[r²SCAN] In2Sn2O7 (No. 227): incompressibility = 187 GPa
[r²SCAN] Ag3Bi4O12 (No. 148): largest atom-resolved magnetic moment = 0.38 Bohr magnetons, Js = 0.05 T, modulus of the electron spin polarization P(EF) = 93 %, energy change from FM to the most stable non-FM ordering = 13 meV per magnetic atom
[r²SCAN+rVV10] NaGe3P3 (No. 62): calculated density = 3.76 g/cc, decomposition energy ΔEd (compound minus competing phases) = 56 meV per atom, atomization energy per atom = 3.58 eV atom⁻¹
[r²SCAN] (110)-oriented TiTa2 surface (No. 136): surface energy per unit area = 2.37 J/m^2
[r²SCAN] ordered Hf0.5Ti0.5O2 (No. 109): magnetic moment = 0.00 μ_B/atom
[HSE] Ag2ZnGeSe4 (I-42m): calculated VBM–CBM gap = 0.83 eV
[r²SCAN] (031)-oriented Pt3Ga2GeSi3 surface (No. 44): surface energy per unit area = 0.95 J/m^2
[r²SCAN+rVV10] CsBiO3 (No. 227): calculated density = 7.19 g/cc, decomposition energy ΔEd (compound minus competing phases) = 56 meV per atom, atomization energy per atom = 3.62 eV atom⁻¹
[r²SCAN+rVV10] RbLuO2 (No. 166): magnetic moment = 0.00 μ_B/atom
[r²SCAN] (001)-oriented Ir4GaGe3 surface (No. 6): ΔE_ads of undissociated H2O at the r²SCAN level = -0.59 eV
[r²SCAN+rVV10] ordered TaGa2.5Al0.5 (No. 119): elastic shear modulus = 67 GPa, elastic modulus = 174 GPa
[r²SCAN] Y3IrC (No. 62), He in an interstitial position (He_i) (remark: in a cell of 20 atoms): binding energy of an extra helium atom to the host lattice = -1.45 eV, change in cell volume induced by one extra helium atom = 4.2 Å3